[DFT-PBE] Ba2MgB6O12 in R-3: electron effective mass = 0.53 m_e